crystal & system & method & remark & result \\
\hline
an isolated pair of neutral B and I atoms & lowest electronic state found, relative to the separate atoms & scalar-relativistic PBE0 & not checked against measurements; the basis may hold a barely bound electron too tightly & pair potential V(r) at r = 0.15 Å 8750.1 eV \\
Si-O hydrolysis step in the dissolution of borosilicate glass by liquid water (cluster model SiF$_3$-OB(OH)$_2$) & +3 explicit H2O, pure H2O, associative & ωB97M-V/C-PCM//B3LYP-D4 & this method missed its lab check & largest free energy barrier at 25 °C measured from the reactants or any preceding minimum 34.5 kJ/mol; base-10 logarithm of the per-bond Eyring rate (s⁻¹) in neat water at 25 °C 6.7 \\
isolated neutral Kr–Pd atom pair & lowest electronic state identified & scalar-relativistic r2SCAN & - & highest occupied molecular orbital energy at a separation of 2.2 Å -4.55 eV; highest occupied molecular orbital energy at a separation of 2.4 Å -4.27 eV \\
amorphous HfO$_2$ with 6.7 OH per 100 Å² of surface & tetrakis(dimethylamido)hafnium adsorbed on a full inhibitor layer of butylphosphonic acid (bound by BuPO3H2 + OH* → PC4H10O3* + H2O; 3.3 per nm²), less one molecule per cell,, 1.19 nm² supercell & transition-state theory on r2SCAN+rVV10 & not checked against measurements; one patch of a glass that a learned potential made; with estimated vibrations & molecular desorption activation energy from the local Arrhenius slope at 250 °C 1.02 eV; log10(ν$_{des}$ / s⁻¹) for desorption of the intact molecule at 250 °C 19.1; decadic logarithm of the molecular desorption rate constant in s⁻¹ at 150 °C 6.9; decadic logarithm of the molecular desorption rate constant in s⁻¹ at 250 °C 9.3; decadic logarithm of the molecular desorption rate constant in s⁻¹ at 350 °C 10.8 \\